Computed values

compound, system, functional, remark, result
hydroxylated monoclinic HfO2(001) with 7.6 bridging OH per nm², "recoil ejection of Hf from the surface, kick along the outward normal to the Hf atom, which has 6 Hf-O bonds to the surface and lies 1.70 Å below the highest atom, 1.06 nm² cell at 0 K", RPBE on r2SCAN geometries, not checked against measurements, ΔE for removal of neutral Hf to infinity (all atoms frozen) 22.16 eV
"TiN(111), with a full layer of O in the places of the next N", "recoil ejection of N from the surface, kick along the outward normal to the N atom, which has 6 N-Ti bonds to the surface and lies 2.18 Å below the highest atom, 0.93 nm² cell at 0 K", RPBE on r2SCAN geometries, not checked against measurements, ΔE for removal of neutral N to infinity (all atoms frozen) 7.43 eV
"MgO(100) slab, bare before O was replaced by 2 F at 5.7 per nm²", "recoil ejection of Mg from the surface, kick along the outward normal to the Mg atom, which has 1 Mg-O and 4 Mg-F bonds to the surface and lies 0.16 Å below the highest atom, 1.41 nm² cell at 0 K", r2SCAN+rVV10 on r2SCAN geometries, not checked against measurements, ΔE for removal of neutral Mg to infinity (all atoms frozen) 12.10 eV
"(111) surface of aluminum, initially bare, with 10.9 chlorine atoms added per square nanometer", "recoil ejection of AlCl from the surface, kick along the outward normal to the group fragment of 1 Al and 1 Cl as a whole with ligands that it shared with its neighbours, which has 7 Al-Al and 1 Cl-Al bonds to the surface and whose Al lies 5.66 Å below the highest atom, 0.83 nm² cell at 0 K", RPBE on r2SCAN geometries, the same calculation in r2SCAN missed its lab check on differences between elements' cohesive energies, frozen-atom removal energy (to take neutral fragment of 1 Al and 1 Cl far away with every atom frozen) 1.62 eV
initially bare amorphous InGaZnO4 surface modified by 1.7 added HCl per nm², "recoil ejection of Cl from the surface, kick along the outward normal to the Cl atom, which has 1 Cl-Ga bond to the surface and lies 0.61 Å below the highest atom, 1.16 nm² cell at 0 K", HSE06 on r2SCAN geometries, not checked against measurements; a learned potential made the glass, ΔE for removal of neutral Cl to infinity (all atoms frozen) 4.39 eV
"fluorinated α-Al2O3(0001) (terminal F 5.1 nm⁻², bridging F 5.1 nm⁻²)", "recoil ejection of O from the surface, kick along the outward normal to the O atom, which has 3 O-Al bonds to the surface and lies 2.37 Å below the highest atom, 1.37 nm² cell at 0 K", r2SCAN+rVV10 on r2SCAN geometries, not checked against measurements, ΔE for removal of neutral O to infinity (all atoms frozen) 10.16 eV
"(100) surface of molybdenum, initially bare, with 5.1 nitrogen atoms added per square nanometer", "recoil ejection of Mo from the surface, kick along the outward normal to the Mo atom, which has 9 Mo-Mo and 2 Mo-N bonds to the surface and lies 0.44 Å below the highest atom, 0.79 nm² cell at 0 K", r2SCAN+rVV10 on r2SCAN geometries, the same calculation in r2SCAN missed its lab check on differences between elements' cohesive energies, ΔE for removal of neutral Mo to infinity (all atoms frozen) 8.03 eV
pristine Si(100) in the p(2×2) buckled-dimer reconstruction after an uptake of 6.8 HF nm⁻², "recoil ejection of H from the surface, kick along the outward normal to the H atom, which has 1 H-Si bond to the surface and lies 1.88 Å below the highest atom, 1.18 nm² cell at 0 K", r2SCAN+rVV10 on r2SCAN geometries, the same calculation in r2SCAN missed its lab check on differences between elements' cohesive energies, ΔE for removal of neutral H to infinity (all atoms frozen) 3.52 eV
"(0001) surface of α-quartz SiO2, originally bare and siloxane-terminated, then dosed with 4.9 HF per nm²", "recoil ejection of SiF2 from the surface, kick along the outward normal to the group SiF2 as a whole, which has 2 Si-O bonds to the surface and whose Si lies 1.34 Å below the highest atom, 1.44 nm² cell at 0 K", r2SCAN+rVV10 on r2SCAN geometries, not checked against measurements, single-point removal energy of neutral SiF2 with no geometry optimization 10.75 eV
a-Si3N4 with NH2 and NH (reconstructed) + 3.4 HF nm⁻², "recoil ejection of Si from the surface, kick along the outward normal to the Si atom and not to its ligands, which has 3 Si-N and 1 Si-F bonds to the surface or its ligands and lies 2.02 Å below the highest atom, 1.16 nm² cell at 0 K", RPBE on r2SCAN geometries, not checked against measurements; a learned potential made the glass, ΔE for removal of neutral Si to infinity (all atoms frozen) 17.20 eV